Computed values

crystal	space group	system	functional	remark	magnetic moment per atom [μB/atom]
tetragonal WFe5Al4	P4/mmm	(101) surface, 5.6 Å film	r2SCAN	-	0.79
CoBr2	P-3m1	sheet, 1 layer	LDA+U	-	1.00
Fe6SiGe	P4/mmm	-	TM	-	1.27
orthorhombic TiTaCo4Ni2	Pmm2	-	r2SCAN	doubtful	0.34
monoclinic VGe2O6	C2/c	(001) surface, 10.4 Å film	HSE12s	-	0.11
monoclinic Ca2RhF8	C2/m	(001) surface, 12.7 Å film	vdW-DF2	-	0.09
AuCoF6	P-1	sheet, 3 layers	HSE12	-	0.42
monoclinic WIr3Co2	C2/m	-	r2SCAN	-	0.62
VMnFeGa	F-43m	(110) surface, 6.0 Å film	r2SCAN+rVV10	doubtful	0.97
Fe3Ni2	Pmna	(100) surface, 8.0 Å film	PBEsol	-	1.85
SmTiGe	I4/mmm	-	LDA	-	2.07
monoclinic IrCo2	C2/m	(001) surface, 11.6 Å film	r2SCAN	-	1.48
tetragonal Sc4FeCo3	I4/mmm	(100) surface, 8.7 Å film	PBEsol	doubtful	0.18
tetragonal CrFeCo2	I-4m2	(100) surface, 6.9 Å film	r2SCAN	doubtful	1.52
cubic CaCu3Si4O12	Im-3	-	PBEsol	-	0.15
Co3Ru3Ni2Cu6	Amm2	-	PBEsol	-	0.26